Task: estimate the PBEsol ΔSCF on r2SCAN+rVV10 geometries result for a surface O atom (bonded to Si, and to Mo of the adsorbate; 0.5 Å below the adsorbate-free surface's top heavy atom) beside the adsorbed product of the step O-Mo(NtBu)2(NMe2)* + H2O → O-Mo(NtBu)2(OH)* + HNMe2 (earlier: Mo(NtBu)2(NMe2)2 binds at O-H and loses NMe2 as HNMe2) on OH-terminated α-cristobalite SiO2(101) bearing 4.9 single Si–OH groups per square nanometer (surface coverage 0.61 nm⁻²) (remark: its lab check passed, but had no case like this; the product may have lower forms).
Answer: O 1s core-level binding energy (CLBE, from the surface's pre-adsorption vacuum level, aligned to one measured peak) 536.92 eV and ΔE_B(O 1s) relative to the substrate line -1.02 eV

Q: What does HSE06 ΔSCF on r2SCAN+rVV10 geometries give for a surface O atom (bonded to H and 2 Al, and to Al of the adsorbate; donating 2 H bonds to O; 0.1 Å above the adsorbate-free surface's top heavy atom) beside intact adsorbed AlF3 on hydroxylated α-Al2O3(0001), with 15.3 bridging OH per nm² (coverage 0.73 per nm²) (remark: its lab check passed, but had no case like this)?
A: The O 1s core-level binding energy (CLBE, from the surface's pre-adsorption vacuum level, aligned to one measured peak) is 536.98 eV and the ΔE_B(O 1s) relative to the substrate line is 2.83 eV.

Task: estimate the PBEsol ΔSCF on r2SCAN+rVV10 geometries result for a surface O atom (bonded to Ga, and to In of the adsorbate; accepting an H bond from O; 0.5 Å below the adsorbate-free surface's top heavy atom) beside the adsorbed product of the step O-In(NMe2)2* + H2O → O-In(NMe2)(OH)* + HNMe2 (earlier: In(NMe2)3 monomer binds at O-H and loses NMe2 as HNMe2) on a-InGaZnO4 (6.9 OH/nm²) (surface coverage 0.86 nm⁻²) (remark: its lab check passed, but had no case like this; one small patch, and a learned potential made the glass; the surface is metastable, as it has a lower form; the product may have lower forms).
Answer: O 1s core-level binding energy (CLBE, from the surface's pre-adsorption vacuum level, aligned to one measured peak) 534.69 eV and ΔE_B(O 1s) relative to the substrate line 0.05 eV

Task: estimate the r2SCAN ΔSCF on r2SCAN+rVV10 geometries result for an O atom (in CH3O; bonded to C, and to Si of the surface) of reacted MeOH (split into CH3O (on Si) and H (on N)) on clean β-Si3N4(0001) surface (surface coverage 0.67 nm⁻²) (remark: its lab check passed, but had no case like this; the surface is metastable, as it has a lower form; other products may be lower).
Answer: O 1s core-level binding energy (CLBE, from the surface's pre-adsorption vacuum level, aligned to one measured peak) 537.31 eV

Task: estimate the r2SCAN ΔSCF on r2SCAN+rVV10 geometries result for an O atom (bonded to H and C, and to Hf of the surface; donating an H bond to O) of intact adsorbed acetylacetone (enol) on clean m-HfO2(001) (surface coverage 0.95 nm⁻²) (remark: its lab check passed, but had no case like this; the surface is metastable, as it has a lower form; at best metastable, as a reacted form is lower; a bond of the surface opens).
Answer: O 1s core-level binding energy (CLBE, from the surface's pre-adsorption vacuum level, aligned to one measured peak) 538.46 eV, ΔE_B(O 1s) relative to the substrate line 2.41 eV, O 1s core-level shift excluding final-state screening, relative to the same line of the substrate 1.27 eV and final-state relaxation term in BE(O 1s) − BE(substrate O 1s) 1.14 eV